At the GGA-PBEsol level, Zn-substituted wurtzite BeO (8.33% cation-site substitution) (zero stress, one Be44Zn4O48 SQS supercell, coherent switching path through the planar layered-hexagonal structure) shows a spontaneous polarization Ps (half the switched charge along c) of 119.2 μC/cm².